Calculated properties

HSE12s gives Hf2 In1 Sc4 Tl1 [P4/mmm, tetragonal] ((001) plane strained biaxially by -0.75%) a calculated energy gap of 0.00 eV.

HSE12s gives N9 Sb1 [R-3, rhombohedral] (pressure: 1 GPa) a calculated energy gap of 3.71 eV.

HSE06@PBE gives Au1 H2 K1 S2 [Pm, monoclinic] (in the RbAuH$_2$S$_2$ lattice) a calculated energy gap of 2.16 eV.

r²SCAN predicts that Mg2 Mn2 S3 Se1 [Cm, monoclinic] (uniaxial strain ∥ [001]: +1%) has a calculated energy gap of 2.11 eV.

GW (G0W0@r²SCAN) predicts that C1 S2 [Cmce, orthorhombic] (pressure: 4 GPa) has a calculated energy gap of 4.22 eV.

PBEsol predicts that Te [Pm-3m, cubic] (pressure: 3 GPa) has a calculated energy gap of 0.00 eV. Measurements on Te (hexagonal, P3121) at ambient pressure find a band gap of 0.34 eV.

HSE06 predicts that Co1 Ge3 Hf2 Pd3 [Amm2, orthorhombic] (in the Ti$_2$CoPd$_3$Ge$_3$ lattice) has a calculated energy gap of 0.00 eV.

GW (G0W0@r²SCAN) predicts that Cl12 Re1 Te2 [P-1, triclinic] (uniaxial strain ∥ [001]: +2.4%) has a calculated energy gap of 2.60 eV.

vdW-DF3-opt2 gives C2ZnN2Se2 [C2/m] (at 0.5 GPa) a calculated energy gap of 1.09 eV.

optB88-vdW gives Br [I4/mmm, tetragonal] a calculated energy gap of 0.00 eV.

PBEsol+DMFT predicts that Co1 Ni9 Pt2 [P-3m1, trigonal] ((0001) plane strained biaxially by +0.5%) has a calculated energy gap of 0.00 eV.

BLYP gives YSi2 [P6/mmm] a calculated energy gap of 0.00 eV. Experiment gives YSi2 (phase not stated) a band gap of 0 eV (metallic, no gap).